DFT results

[DFT-PBEsol] BiInTe3, isolated sheet (remark: doubtful): valence band maximum below the vacuum level = 4.56 eV